First-principles data

triclinic Hg4InBr [P-1] by r2SCAN → interband ε2 at 3 eV 14, interband ε2 at 5 eV 4.2
HfZr3Cu2 [P4mm] by r2SCAN → interband ε2 at 0.5 eV 59, interband ε2 at 0.75 eV 49, interband ε2 at 1 eV 39, interband ε2 at 1.25 eV 34, interband ε2 at 1.5 eV 31, interband ε2 at 2 eV 21
hexagonal ScHfB4 [P6/mmm] by r2SCAN → interband ε2 at 0.5 eV 14, interband ε2 at 0.75 eV 20, interband ε2 at 1 eV 5.7, interband ε2 at 1.25 eV 2.9, interband ε2 at 1.5 eV 3.5, interband ε2 at 2 eV 9.4
Gd2Co7 [R-3m] by r2SCAN → interband ε2 at 3 eV 15, interband ε2 at 5 eV 7.1
trigonal MoCr3Ga2C2 [P3m1] by r2SCAN → interband ε2 at 0.5 eV 19, interband ε2 at 0.75 eV 34, interband ε2 at 1 eV 42, interband ε2 at 1.25 eV 40, interband ε2 at 1.5 eV 26, interband ε2 at 2 eV 22
V3Mn2 [P4/mmm] by r2SCAN → interband ε2 at 0.5 eV 66, interband ε2 at 0.75 eV 57, interband ε2 at 1 eV 35, interband ε2 at 1.25 eV 25, interband ε2 at 1.5 eV 23, interband ε2 at 2 eV 20
tetragonal Sr4AgAu [P4/mmm] by r2SCAN → interband ε2 at 0.5 eV 44, interband ε2 at 0.75 eV 33, interband ε2 at 1 eV 19, interband ε2 at 1.25 eV 18, interband ε2 at 1.5 eV 18, interband ε2 at 2 eV 9.2
hexagonal Y2InN [P6_3/mmc] by r2SCAN → interband ε2 at 0.5 eV 23, interband ε2 at 0.75 eV 22, interband ε2 at 1 eV 17, interband ε2 at 1.25 eV 11, interband ε2 at 1.5 eV 12, interband ε2 at 2 eV 12
Au3InAl [P21/m] by r2SCAN → interband ε2 at 3 eV 6.7, interband ε2 at 5 eV 3.8
tetragonal YNb2Ga2 [I4/mmm] by r2SCAN → interband ε2 at 0.5 eV 34, interband ε2 at 0.75 eV 21, interband ε2 at 1 eV 18, interband ε2 at 1.25 eV 20, interband ε2 at 1.5 eV 14, interband ε2 at 2 eV 15
tetragonal SrPdPtSi2 [I-4m2] by r2SCAN → interband ε2 at 3 eV 6.5, interband ε2 at 5 eV 6.0
triclinic WRh5Ir4 [P1] by r2SCAN → interband ε2 at 0.5 eV 248, interband ε2 at 0.75 eV 142, interband ε2 at 1 eV 89, interband ε2 at 1.25 eV 62, interband ε2 at 1.5 eV 51, interband ε2 at 2 eV 39
rhombohedral ScMg3Pd3 [R3m] by r2SCAN → interband ε2 at 0.5 eV 102, interband ε2 at 0.75 eV 57, interband ε2 at 1 eV 51, interband ε2 at 1.25 eV 32, interband ε2 at 1.5 eV 25, interband ε2 at 2 eV 12
monoclinic NiInSn3 [C2/m] by r2SCAN → interband ε2 at 0.5 eV 103, interband ε2 at 0.75 eV 85, interband ε2 at 1 eV 79, interband ε2 at 1.25 eV 80, interband ε2 at 1.5 eV 62, interband ε2 at 2 eV 35
monoclinic Zr3NiGe3 [C2/m] by r2SCAN → interband ε2 at 0.5 eV 59, interband ε2 at 0.75 eV 44, interband ε2 at 1 eV 34, interband ε2 at 1.25 eV 26, interband ε2 at 1.5 eV 25, interband ε2 at 2 eV 18
tetragonal CuAuAl4 [P4/mmm] by r2SCAN → interband ε2 at 3 eV 26, interband ε2 at 5 eV 5.4